pristine Mo(110), reaction Mo(NMe2)4 → Mo(NMe2)3* + NMe2* (Mo(NMe2)4 = tetrakis(dimethylamido)molybdenum) at a full inhibitor layer of butanethiol (bound by BuSH → C4H9S* + ½ H2; 5.9 per nm²), 1.54 nm² cell
functional: optB88-vdW//r2SCAN+rVV10
remark: not checked against measurements; a surface atom is drawn up, over an unknown barrier; from a constrained structure, not a true saddle
ETS relative to the separated reactants: 6.80 eV
Ea from the adsorbed state: 7.44 eV
ΔETS, inhibited minus uninhibited surface, each at its best site: 10.63 eV

short-circuited metal-insulator-metal stack (metal: Pt(111), insulator: wurtzite Al0.67Sc0.33N(0001)), 8 cation planes thick, ordered alloy with zigzag chains of the rarer cation, fcc Pt strained to fit the film, abrupt single-domain model, with 1/3 N removed and 1/3 O added for each outermost cation at its top interface, polarized toward the top interface
functional: PBEsol with a finer k-mesh on r2SCAN+rVV10 geometries
remark: not checked against measurements; includes any change in the interface's reconstruction
energy change from the stoichiometric interface (relative to N2 and O2 at 0 K, uncorrected): -3.47 eV per N replaced

pristine Cu(111), reaction HfCl4 → HfCl3* + Cl* at a full inhibitor layer of trichloro(propyl)silane (bound by Si(nPr)Cl3 → SiC3H7Cl2* + Cl*; 2.0 per nm²), less one molecule per cell,, 1.48 nm² cell, gas at 10 Pa
functional: transition-state theory on optB88-vdW//r2SCAN+rVV10
remark: not checked against measurements; with estimated vibrations
Arrhenius Ea of the reaction from the adsorbed state at 250 °C: 0.49 eV
log10[k(250 °C)/s⁻¹] for the adsorbed precursor state reacting: 8.4
log10 of the rate constant of the reverse reaction in s⁻¹ at 250 °C: 10.4
log10 of the forward rate per site in s⁻¹ at 250 °C, ignoring the reverse reaction: 4.1

otherwise clean Si(001)-2x1 strained in plane by −3.0%, reaction SiH2* → SiH* + H* (decomposition of an adsorbed fragment; the group's H moves to a surface Si atom that is two bonds from its site) bridging the two atoms of one dimer (Si and Si), 2.22 nm² cell
functional: transition-state theory on HSE06-D3(BJ)//r2SCAN+rVV10
remark: r2SCAN+rVV10 missed its lab check on barriers; the path was followed in a higher electronic state
log10[k(400 °C)/s⁻¹]: 4.6
log10[k(600 °C)/s⁻¹]: 6.5
log10[k(800 °C)/s⁻¹]: 7.7
log10[k(1000 °C)/s⁻¹]: 8.6

one added water molecule (whole or as two hydroxyls) in amorphous In-Ga oxide (In:Ga = 1:2)
functional: HISS
remark: a learned potential made the glass; not checked against measurements, and a related check on crystals missed
standard deviation over sites beside voids of the energy as two hydroxyls less that as the whole molecule: 0.52 eV

bare C54-TiSi2(001) versus amorphous SiO2 with 4.1 OH per nm², initial uptake of RuO4 with no inhibitor, precursor at 10 Pa
functional: transition-state theory on optB88-vdW//r2SCAN+rVV10 (no better than guessing on published processes)
remark: r2SCAN+rVV10 missed its lab check on sticking probabilities; first steps on ideal surfaces, not a film's selectivity; one patch of a glass that a learned potential made; the limits are for a further step that takes 1 s or no time; the slab has a lower form; this approach missed its lab check on selectivity; uptake on TiSi2(001) may be too high
lower limit of log10 of the uptake rate on TiSi2(001) over that on SiO2 at 150 °C: 10.1
lower limit of log10 of the uptake rate on TiSi2(001) over that on SiO2 at 250 °C: 9.0
lower limit of log10 of the uptake rate on TiSi2(001) over that on SiO2 at 350 °C: 8.2
upper limit of lg(R_TiSi2(001)/R_SiO2) at T = 150 °C: 22.2
upper limit of lg(R_TiSi2(001)/R_SiO2) at T = 250 °C: 21.1
upper limit of lg(R_TiSi2(001)/R_SiO2) at T = 350 °C: 20.3

a-Al2O3 functionalized with OH at 7.2 groups/nm², surface O atom (bonded to 2 H and Al; donating an H bond to Cl; 0.1 Å below the adsorbate-free surface's top heavy atom) beside reacted SiMeCl3 (split into CH3Cl2Si (on O) and Cl (with no bond to the surface)), coverage 0.90 per nm²
functional: r2SCAN ΔSCF on r2SCAN+rVV10 geometries
remark: its lab check passed, but had no case like this; one small patch, and a learned potential made the glass; the surface is metastable, as it has a lower form; other products may be lower
O 1s binding energy (referenced to the vacuum level of the adsorbate-free surface, calibrated to one measured line): 539.43 eV
ΔBE(O 1s) vs. the substrate peak: 3.40 eV
initial-state part of BE(O 1s) − BE(substrate O 1s): 2.21 eV
final-state (screening) contribution to the O 1s binding energy shift from the substrate line: 1.19 eV

CH3C(CH2)CC(CH2)CH3 on Ru(10-11)
functional: RPBE//rev-vdW-DF2
remark: the same calculation in rev-vdW-DF2 missed its lab check
formation energy w.r.t. CH4(g) + H2(g): 6.75 eV

amorphous InGaZnO4, O atom (of a hydroxyl; neighbours Zn at 2.00 Å (which has 4 O), In at 2.17 Å (5 O); H at 0.970 Å; 0.97 Å from the defect) at interstitial H (charge +1; as a hydroxyl; nearest metals Zn at 2.4 Å, Ga at 2.5 Å, In at 2.8 Å, In at 2.9 Å and Zn at 2.9 Å)
functional: r2SCAN ΔSCF
remark: a learned potential made the glass; includes a lasting rearrangement of the glass; without the cell's charged background, about 0.2 eV higher per unit of positive charge
oxygen 1s core-level binding energy minus its mean value in the film without defects: 1.32 eV

gas-phase reaction CH2CHCHCCCH2 → CH2CCHCCCH2 + H
functional: ωB97M(2)//PBE0-D3(BJ)
remark: not checked against measurements
ΔrH(298 K): 379.9 kJ/mol

Rh(CH2CHCH2)3(ads) → Rh(CH2CHCH2)2(CH2CHCH)(ads) + H(ads) on Rh(111) at a H precoverage of 5.1 nm⁻², 1.57 nm² cell
functional: harmonic transition-state theory on rev-vdW-DF2
remark: this method missed its lab check on clean surfaces' barriers; may be too fast, as any rise to the separated fragments isn't counted
log10(k1/s⁻¹), forward step, T = 200 °C: 8.7
log10(k1/s⁻¹), forward step, T = 300 °C: 9.4
log10(k1/s⁻¹), forward step, T = 400 °C: 9.9

SnF4 surface with (001) orientation, reaction Sn* + 4 F* + 4 Hhfac(g) → Sn vacancy + Sn(hfac)4(g) + 4 HF(g) at a top Sn atom (originally bonded to 6 F), 1.65 nm² cell
functional: RPBE//r2SCAN+rVV10
remark: r2SCAN+rVV10 missed its lab check on which materials etch
overall energy of reaction per atom etched: 3.04 eV